Simulation summary

formula, case, method, remark, E_pot relative to the resting slab plus the isolated projectile [eV]
initially clean buckled-dimer Si(100)-p(2×2) with 10.2 Cl atoms added per nm², "one impact of a neutral 25 eV Kr atom, perpendicular incidence, target point 0.1 Å from the highest Si, line 1.85 Å from Cl lying 1.0 Å above the top and 0.10 Å from Si lying at the top, substrate at 0 K, snapshot at the projectile's force maximum", PBEsol on r²SCAN geometries, "not checked against measurements; one trajectory, not a mean", 11.13
reconstructed β-Si₃N₄(0001) without any termination, "one impact of a neutral 25 eV O atom, normal incidence, impact line 1.78 Å from a N atom 0.8 Å below the top and 0.46 Å from a Si atom 1.9 Å below the top, slab at 0 K, at peak force on the projectile", PBEsol on r²SCAN geometries, "not checked against measurements; one trajectory, not a mean", 15.30
hydroxylated m-HfO₂ (-111) bearing 2.3 on-top OH/nm² and 2.3 bridge-bonded OH/nm², "one impact of a neutral 50 eV Ar atom, incident along the normal, aimed at a point 0.1 Å from the highest Hf atom, on a line that passes 1.78 Å from O 0.7 Å below the top and 0.10 Å from Hf 1.7 Å below the top, slab at 0 K, at the moment of the greatest force on the projectile", r²SCAN+rVV10 on r²SCAN geometries, "not checked against measurements; the pseudopotentials make the closest collision's repulsion too high; one trajectory, not a mean", 40.51
bare TiN(100), "one impact of a neutral 25 eV F atom, incident along the normal, aimed at a point 0.1 Å from the highest Ti atom, on a line that passes 0.10 Å from Ti 0.2 Å below the top and 0.10 Å from N 2.2 Å below the top, slab at 0 K, at the moment of the greatest force on the projectile", r²SCAN, "not checked against measurements; one trajectory, not a mean", 19.25
amorphous SiO2 with 4.1 Si-CH3 per nm², "one impact of a neutral 25 eV Ar atom, incident along the normal, on a line that passes 0.98 Å from H 1.2 Å above the top and 1.54 Å from H 1.4 Å above the top, slab at 0 K, at the moment of the greatest force on the projectile", RPBE on r²SCAN geometries, "not checked against measurements; one trajectory, not a mean; a learned potential made the glass", 11.44